FeVO3 (R3c) | r2SCAN+rVV10 | volume 9.9 Å³ per atom
YSc3In2P5N (C2/m) | MACE-MPA-0 (machine-learned potential) | volume 19.1 Å³ per atom